{"compound": "H interstitial defect near the Al₂SiO₅–GaN(0001) interface", "system": "5.1 Å into the GaN from interface 2, the N face, (000-1), of GaN against Al2SiO5, bonded to 1 N at charge +1, bonded to 3 Ga at charge -1", "method": "HSE06 hybrid DFT", "remark": "one site in one model; this method missed its lab check", "Fermi contact coupling of 1H at the atom carrying the most spin, charge state 0 [MHz]": 1191.5}